Simulation summary

Crystal; Symmetry; Case; Theory; Density of states within about 0.4 eV of the Fermi level [states/eV per atom]
LiIr2AgO6; R3; neutral iridium-site vacancy (site 1 of 2), 40-atom cell; r²SCAN-L; 0.621
MgZrRuRh; P4mm; -; DFT-r2SCAN; 0.440